According to r2SCAN+rVV10, a film of cubic Pt (111) on cubic SrCl₂ (111) (remark: this method failed a lab check: work of separation) has a work of separation of 0.761 J/m².
At the r2SCAN+rVV10 level, a film of rhombohedral NdAlO₃ (112̄0) on orthorhombic Rh₂O₃ (001), lattice match 4 shows a work of separation of 2.25 J/m², a shortest distance across the interface of 1.82 angstrom and an interfacial dipole shift of -0.661 eV.
At the r2SCAN+rVV10 level, a film of cubic FeCo (110) on cubic BP (110) (remark: this method failed a lab check: work of separation) shows a work of separation of 3.13 J/m².
According to r2SCAN+rVV10, P42/mnm IrO2(100) on Fm-3m ThN(110), fit 2 has a work of separation of 6.80 J/m², a shortest distance across the interface of 1.84 angstrom and a work function difference (IrO₂ minus ThN) of 3.10 eV.
At the r2SCAN+rVV10 level, a film of cubic VH₂ (111) on cubic Li₃Sb (111) (remark: this method failed a lab check: work of separation) shows a work of separation of 0.751 J/m².
At the r2SCAN+rVV10 level, a film of tetragonal Ti₅Te₄ (110) on hexagonal AlN (112̄0) (remark: this method failed a lab check: work of separation) shows a work of separation of 0.988 J/m².
At the r2SCAN+rVV10 level, a film of rhombohedral Bi (011̄2) on orthorhombic AlGaN₂ (100) [wurtzite (11-20)] (remark: this method failed a lab check: work of separation) shows a work of separation of 0.563 J/m².
According to r2SCAN+rVV10, I-42m Zr3GeO8(001) on Pnma Sr2Ge(100) has a work of separation of 1.90 J/m², a shortest distance across the interface of 2.27 angstrom and an interfacial dipole shift of 2.97 eV.
According to r2SCAN+rVV10, a film of cubic ErSb (100) on hexagonal V₂AlC (101̄0) has a work of separation of 1.29 J/m², a shortest distance across the interface of 2.51 angstrom and a work function difference (ErSb minus V₂AlC) of -0.235 eV.
According to r2SCAN+rVV10, a film of cubic Pt (100) on cubic TlCl (110), lattice match 3 (remark: this method failed a lab check: work of separation) has a work of separation of 1.22 J/m².
At the r2SCAN+rVV10 level, a film of tetragonal TiAl (101) on orthorhombic AlGaN₂ (100) [wurtzite (11-20)] (remark: this method failed a lab check: work of separation) shows a work of separation of 2.69 J/m².
According to r2SCAN+rVV10, a film of tetragonal KAlF₄ (001) on cubic ZnAl₂S₄ (100) has a work of separation of 0.160 J/m², a shortest distance across the interface of 3.05 angstrom and an interfacial dipole shift of -0.482 eV.